When single Ta atom on unsupported 1H-phase MoSe2 monolayer with one substitutional O at an upper-face Se site (adsorbed from below) is calculated with r²SCAN+rVV10 (remark: this method missed its lab check; the atom pulls one of the sheet's from its place), the height above the sheet's mid-plane is -1.98 Å.

We ran r²SCAN+rVV10 on single Na atom on suspended single-layer 1T-PtSe2 with one V_Se in the top face (at the transition state for crossing the sheet) and found that its height above the sheet's mid-plane is -1.85 Å, its Bader charge of Na is 0.83 e, its Hirshfeld moment of Na is 0.01 μB, its net spin moment is 1 μB, its shortest Na-Se distance is 2.58 Å and its shortest Na-Pt distance is 3.07 Å.

We ran r²SCAN+rVV10 on single Pd atom on unsupported 1H-phase MoS2 monolayer with one substitutional O at an upper-face S site (adsorbed from below) (remark: this method missed its lab check) and found that its height above the sheet's mid-plane is -2.84 Å.

When lone hafnium atom on a free-standing one-layer 1H-WS2 membrane with one missing S atom in the top face (adsorbed from below) is calculated with r²SCAN+rVV10 (remark: this method missed its lab check), the height above the sheet's mid-plane is -2.24 Å.

When 1H-WSe2 monolayer, free-standing, with one top-side Se point vacancy and one V atom (adsorbed from below) is calculated with r²SCAN+rVV10 (remark: this method missed its lab check), the height above the sheet's mid-plane is -3.12 Å.

When single Cu atom on unsupported 1H-phase MoSe2 monolayer with a Mo vacancy and three of the Se atoms bonded to it also missing, cut from the upper face (adsorption from the upper side, relaxed) is calculated with r²SCAN+rVV10 (remark: this method missed its lab check), the height above the sheet's mid-plane is -0.20 Å.

When one Cd atom on free-standing monolayer 1H-TaS2 with one S vacancy in the upper face (where it lands from above) is calculated with rev-vdW-DF2 (remark: the same calculation in r2SCAN+rVV10 missed its lab check), the height above the sheet's mid-plane is 2.11 Å.

When one Ru atom on free-standing monolayer 1H-MoS2 with one S vacancy in the upper face, at 6% biaxial tension (where it lands from above) is calculated with r²SCAN+rVV10 (remark: this method missed its lab check), the height above the sheet's mid-plane is 0.98 Å.

When Cr/GaSe monolayer with one upper-face Se monovacancy (one Cr atom, no substrate) (at the global minimum of the potential energy surface) is calculated with r²SCAN+rVV10, the height above the sheet's mid-plane is 0.07 Å, the Bader charge of Cr is 0.47 e, the Hirshfeld moment of Cr is 2.25 μB, the net spin moment is 2 μB, the shortest Cr-Ga distance is 2.39 Å and the shortest Cr-Se distance is 2.65 Å.

When one Cu atom on free-standing monolayer 1T-HfS2 with one S vacancy in the upper face (at the transition state for passing through) is calculated with r²SCAN+rVV10, the height above the sheet's mid-plane is 0.11 Å, the Bader charge of Cu is -0.36 e, the shortest Cu-Hf distance is 2.46 Å, the shortest Cu-S distance is 2.53 Å and the deformation energy of the sheet is 0.26 eV.

When one Ag atom on free-standing monolayer 1H-MoSe2 with O in place of one Se of the upper face (where it lands from below) is calculated with r²SCAN+rVV10 (remark: this method missed its lab check), the height above the sheet's mid-plane is -3.74 Å.

When one In atom on free-standing monolayer 1H-MoS2 with O in place of one S of the upper face (where it lands from above) is calculated with r²SCAN+rVV10 (remark: this method missed its lab check), the height above the sheet's mid-plane is 3.28 Å.